Calculated properties

gaseous NiFCl, name: chlorofluoronickel / ωB97M-V//ωB97X-D3(BJ) / Ni 3d character of the vertically ionized orbital: 74 % / Ni 4s character of the vertically ionized orbital: 12 % / F 2p character of the vertically ionized orbital: 7 % / Cl 3p character of the vertically ionized orbital: 6 % / RMS radius of the vertically ionized orbital: 1.0 Å
gaseous Ni(dmamp), name: (1-dimethylamino-2-methyl-2-propoxo)nickel / ωB97M-V//ωB97X-D3(BJ) / Ni 3d character of the vertically ionized orbital: 75 % / O 2p character of the vertically ionized orbital: 19 % / RMS radius of the vertically ionized orbital: 1.2 Å
gaseous Ni(EtCp), name: (ethylcyclopentadienyl)nickel / ωB97M-V//ωB97X-D3(BJ) / Ni 3d character of the vertically ionized orbital: 67 % / C 2p character of the vertically ionized orbital: 29 % / share of the vertical-ionization hole orbital not accounted for by the isolated atoms' occupied shells: 4 % / RMS radius of the vertically ionized orbital: 1.4 Å
gaseous Ni(CO)3, name: tricarbonylnickel / ωB97M-V//ωB97X-D3(BJ) / Ni 3d character of the vertically ionized orbital: 91 % / Ni 4s character of the vertically ionized orbital: 8 % / RMS radius of the vertically ionized orbital: 0.8 Å
gaseous Ni(PF3)2, name: bis(trifluorophosphine)nickel / ωB97M-V//ωB97X-D3(BJ) / Ni 3d character of the vertically ionized orbital: 92 % / Ni 4s character of the vertically ionized orbital: 6 % / RMS radius of the vertically ionized orbital: 0.8 Å
gaseous Ni(NMe2), name: (dimethylamido)nickel / ωB97M-V//ωB97X-D3(BJ) / Ni 3d character of the vertically ionized orbital: 61 % / Ni 4s character of the vertically ionized orbital: 36 % / RMS radius of the vertically ionized orbital: 1.2 Å
gaseous Ni(OAc), name: (acetato)nickel / ωB97M-V//ωB97X-D3(BJ) / Ni 3d character of the vertically ionized orbital: 85 % / Ni 4s character of the vertically ionized orbital: 13 % / RMS radius of the vertically ionized orbital: 0.9 Å
gaseous NiBr, name: nickel monobromide / ωB97M-V//ωB97X-D3(BJ) / Ni 3d character of the vertically ionized orbital: 55 % / Br 4p character of the vertically ionized orbital: 44 % / RMS radius of the vertically ionized orbital: 1.5 Å
gaseous NiClBr, name: bromochloronickel / ωB97M-V//ωB97X-D3(BJ) / Ni 3d character of the vertically ionized orbital: 71 % / Br 4p character of the vertically ionized orbital: 20 % / Ni 4s character of the vertically ionized orbital: 5 % / RMS radius of the vertically ionized orbital: 1.3 Å
gaseous Ni(CO)2(PF3), name: dicarbonyl(trifluorophosphine)nickel / ωB97M-V//ωB97X-D3(BJ) / Ni 3d character of the vertically ionized orbital: 84 % / Ni 4s character of the vertically ionized orbital: 6 % / RMS radius of the vertically ionized orbital: 1.0 Å
gaseous Ni(CO)2(N2), name: dicarbonyl(dinitrogen)nickel / ωB97M-V//ωB97X-D3(BJ) / Ni 3d character of the vertically ionized orbital: 78 % / C 2p character of the vertically ionized orbital: 5 % / N 2p character of the vertically ionized orbital: 5 % / C 2s character of the vertically ionized orbital: 4 % / RMS radius of the vertically ionized orbital: 1.2 Å
gaseous Ni(CO)2(py), name: dicarbonyl(pyridine)nickel / ωB97M-V//ωB97X-D3(BJ) / Ni 3d character of the vertically ionized orbital: 78 % / C 2p character of the vertically ionized orbital: 7 % / C 2s character of the vertically ionized orbital: 6 % / O 2p character of the vertically ionized orbital: 4 % / RMS radius of the vertically ionized orbital: 1.2 Å